DFT results

crystal; case; method; remark; electronic reaction energy ΔEr [eV]; thermodynamic driving force as ΔG of reaction at 200 °C, each gas at 1 bar [eV]; thermodynamic driving force as ΔG of reaction at 300 °C, each gas at 1 bar [eV]; thermodynamic driving force as ΔG of reaction at 400 °C, each gas at 1 bar [eV]
reaction Co(acac)3(g) + 2 SiH2I2(g) → CoSi2(s) + 2 CH3CCH(g) + 3 CH2CO(g) + 3 CO(g) + 7/2 H2(g) + 4 HI(g); acac: acetylacetonate; r2SCAN+rVV10//rev-vdW-DF2; this method missed its lab check, putting depositions too far uphill; 16.20; 5.57; 3.70; 1.83
reaction Ni(CH2CHCH2)Cp(g) + 1/3 Si3H8(g) → NiSi(s) + 8/5 CpH(g) + 23/15 H2(g); -; optB88-vdW//rev-vdW-DF2; this method missed its lab check, putting depositions too far uphill; -1.34; -2.40; -2.60; -2.79
the reaction Ir(EtCp)(cod)(g) + 15 NH3(g) → Ir(s) + 15 HCN(g) + 51/2 H2(g); cod: 1,5-cyclooctadiene; rev-vdW-DF2; this method missed its lab check, putting depositions too far uphill; 32.77; 10.90; 7.57; 4.18
the reaction 3 Ir(acac)3(g) + 10 SiH2I2(g) → Ir3Si5(s) + 5 SiI4(g) + 9/2 CH3CHCH2(g) + 9 CH2CO(g) + 9/2 C2H4(g) + 9/2 CO2(g) + 10 H2(g); acac: acetylacetonate; RPBE//rev-vdW-DF2; this method missed its lab check, putting depositions too far uphill; 4.40; -14.95; -18.54; -22.11
reaction Ru(Me-amd)2(CO)2(g) + 5 CH3CH2OH(g) → Ru(s) + 5 CH3CHO(g) + 2 CH2CO(g) + 2 N2(g) + 6 CH4(g); Me-amd: N,N'-dimethylacetamidinate; r2SCAN+rVV10//rev-vdW-DF2; this method missed its lab check, putting depositions too far uphill; 2.78; -4.60; -5.90; -7.18
deposition of MoSi2(s) from MoF5(g) and 13/2 SiH2I2(g), releasing 5/4 SiF4(g), 13/4 SiI4(g) and 13/2 H2(g); -; rev-vdW-DF2; this method missed its lab check, putting depositions too far uphill; -7.61; -8.59; -8.76; -8.94
the reaction Mo(acac)3(g) + 3/2 H2(g) → Mo(s) + 3 CH3CCC(CH3)O(g) + 3 H2O(g); acac: acetylacetonate; rev-vdW-DF2; this method missed its lab check, putting depositions too far uphill; 6.84; 3.22; 2.47; 1.74
reaction 12/7 Ni2Si(s) + NiCp2(g) → 1/7 Ni31Si12(s) + 15/2 C(s) + 5/2 CH4(g); -; RPBE//rev-vdW-DF2; this method missed its lab check, putting depositions too far uphill; -4.53; -5.20; -5.33; -5.45